Relaxed structures from a DFT study of Be on Ga's site next to Zr on Ga's site in Ga2O3 (C2/m); on the Ga site with 4 O at a mean 1.84 Å and the Ga site with 6 O at a mean 2.00 Å

They can include metastable forms, forms that only their symmetry keeps from distorting, and reference structures, such as a clean host or a free molecule. Many lattices were held, and may come from another functional. Learned potentials proposed many of the starting structures, and made any amorphous part.

A supercell with the defect (1 Be, 66 Ga, 102 O and 1 Zr atoms, charge +1, net moment 1 μB), relaxed in HSE06:
170
Lattice="-3.3507 -4.5598 -11.2842 -1.3888 -12.1593 5.641 -10.8679 6.0797 -5.6454" pbc="T T T"
Ga -13.521 -1.516 -15.263
Ga -13.527 1.516 -15.271
O -13.059 -4.561 -13.471
O -13.061 -1.514 -13.493
O -13.073 1.508 -13.501
Ga -10.167 -3.022 -12.961
Ga -10.169 0.039 -12.949
O -9.199 -4.555 -12.655
O -9.194 -1.497 -12.662
Ga -13.417 -6.074 -12.312
Ga -13.407 -3.028 -12.345
Ga -13.412 -0.005 -12.336
O -11.514 -3.041 -11.66
O -11.505 -6.08 -11.595
O -5.398 -4.559 -11.636
O -11.513 -0.004 -11.647
O -13.55 -7.564 -10.875
O -7.445 -6.082 -10.931
O -13.551 -4.594 -10.886
O -7.454 -3.046 -10.923
O -13.564 -1.53 -10.925
Ga -11.657 -7.653 -10.283
Ga -11.659 -4.516 -10.283
Ga -11.677 -10.658 -10.236
Ga -5.563 -6.079 -10.223
Ga -5.572 -3.035 -10.228
Ga -11.68 -1.54 -10.229
Ga -11.665 1.445 -10.248
O -9.782 -7.588 -9.897
O -3.643 -6.08 -9.937
O -9.781 -4.584 -9.903
O -9.771 -1.537 -9.921
O -9.757 1.516 -9.901
Ga -8.786 -9.12 -9.631
Ga -8.763 -6.086 -9.613
Ga -8.786 -3.055 -9.623
Ga -8.782 -0.023 -9.62
O -12.019 -12.161 -9.08
O -12.01 -9.117 -9.097
O -5.895 -7.599 -9.074
O -5.903 -4.558 -9.078
O -12.01 -3.066 -9.083
O -5.906 -1.515 -9.077
O -12.015 -0.034 -9.071
O -12.003 2.964 -9.037
O -11.922 -6.085 -8.901
O -8.333 -12.151 -7.855
O -8.369 -9.095 -7.851
O -8.274 -6.087 -7.857
O -8.358 -3.074 -7.845
O -8.336 -0.028 -7.843
Ga -5.445 -13.667 -7.306
Ga -5.44 -10.635 -7.304
Ga -11.525 -9.023 -7.337
Ga -5.445 -7.598 -7.298
Ga -5.458 -4.562 -7.302
Ga -11.539 -3.166 -7.31
Ga -5.441 -1.511 -7.302
Ga -11.557 -0.065 -7.293
Ga -11.548 2.989 -7.242
Be -11.479 -6.073 -7.085
O -10.581 4.55 -7.064
O -4.452 -12.153 -7.002
O -10.588 -10.588 -7.021
O -4.445 -9.119 -7.008
O -10.647 -7.452 -6.994
O -4.452 -6.077 -7.017
O -10.625 -4.722 -7.015
O -4.459 -3.042 -7.026
O -10.59 -1.597 -7.013
O -10.571 1.468 -6.997
Ga -8.673 -13.674 -6.699
Ga -8.675 -10.629 -6.704
Ga -8.723 -7.573 -6.705
Ga -8.717 -4.594 -6.703
Ga -2.56 -3.06 -6.726
Ga -8.681 -1.55 -6.688
Ga -8.661 1.489 -6.673
O -12.899 -9.147 -6.053
O -12.818 -6.05 -6.075
O -6.787 -13.682 -6.012
O -6.783 -10.637 -6.016
O -6.783 -7.604 -6.009
O -6.787 -4.559 -6.006
O -6.783 -1.53 -6.006
O -6.777 1.509 -6.005
O -8.841 -12.157 -5.285
O -8.826 -9.12 -5.301
O -8.804 -6.076 -5.288
O -2.687 -4.552 -5.275
O -8.848 -3.051 -5.277
O -2.76 -1.516 -5.293
O -8.836 -0.012 -5.27
O -8.836 3.043 -5.279
Ga -6.962 -12.153 -4.6
Ga -6.939 -9.107 -4.62
Zr -13.016 -7.571 -4.585
Ga -6.922 -6.084 -4.618
Ga -6.961 -3.057 -4.608
Ga -6.954 -0.006 -4.594
Ga -6.936 3.034 -4.597
O -5.041 -15.205 -4.271
O -5.049 -12.158 -4.274
O -5.033 -9.11 -4.281
O -5.019 -6.08 -4.275
O -5.048 -3.059 -4.274
O -11.158 -1.508 -4.254
O -5.045 0.014 -4.277
O -11.159 1.524 -4.26
O -11.022 -7.608 -4.217
O -11.135 -4.56 -4.237
Ga -4.073 -13.682 -3.983
Ga -4.071 -10.633 -3.994
Ga -10.076 -9.175 -3.952
Ga -4.036 -7.599 -3.981
Ga -10.073 -6.04 -3.959
Ga -4.036 -4.562 -3.981
Ga -10.165 -3.02 -3.961
Ga -4.111 -1.522 -3.984
Ga -10.168 0.009 -3.966
O -7.301 -10.626 -3.446
O -7.294 -7.598 -3.443
O -7.302 -4.573 -3.443
O -7.284 -1.529 -3.431
O -7.294 1.521 -3.441
O -3.583 -13.675 -2.213
O -3.574 -10.627 -2.234
O -9.699 -9.146 -2.177
O -3.578 -7.595 -2.21
O -9.697 -6.078 -2.18
O -3.587 -4.555 -2.206
O -9.706 -3.027 -2.181
O -3.582 -1.519 -2.225
O -3.596 1.52 -2.212
Ga -6.832 -10.637 -1.671
Ga -6.824 -7.603 -1.671
Ga -6.817 -4.566 -1.681
Ga -6.833 -1.518 -1.655
O -5.83 -12.151 -1.391
O -5.832 -9.123 -1.382
O -5.835 -6.084 -1.38
O -5.845 -3.039 -1.367
O -11.95 -4.533 -1.344
Ga -3.902 -12.13 -1.096
Ga -3.92 -9.109 -1.06
Ga -3.925 -6.078 -1.05
Ga -3.93 -3.038 -1.051
Ga -3.933 0.002 -1.055
Ga -10.048 -7.613 -1.038
Ga -10.044 -4.56 -1.042
O -2.026 -9.122 -0.372
O -8.16 -7.605 -0.363
O -2.036 -6.083 -0.358
O -8.159 -4.559 -0.375
O -2.042 -3.044 -0.352
O -4.064 -10.66 0.352
O -4.087 -7.605 0.356
O -10.222 -6.077 0.361
O -4.096 -4.556 0.361
Ga -2.163 -10.569 1.002
Ga -2.199 -7.576 1.045
Ga -2.206 -4.556 1.056
O -6.41 -9.125 1.36
O -6.416 -6.082 1.359
Ga -5.417 -10.641 1.647
Ga -5.429 -7.602 1.653
O -2.532 -9.098 2.2
O -2.555 -6.069 2.21
O -2.53 -12.069 2.263
Ga -2.066 -12.132 4.056
